HSE06 predicts that the Sn-F pair (Sn(Si)–Fᵢ) in elemental silicon (Si) (charge 0, spin 1/2, about Cs symmetry, nucleus: Si with 4 Si at 2.33 to 2.36 Å, 5.42 Å from the atom with the most spin, mean of 2 alike) (remark: this charge is never the stable one; probably depends on the cell's size; the isotropic part lacks core polarization) has a ²⁹Si a_iso of -38.6 MHz and an axial component b of the ²⁹Si hyperfine tensor (A∥ = a + 2b) of -1.76 MHz.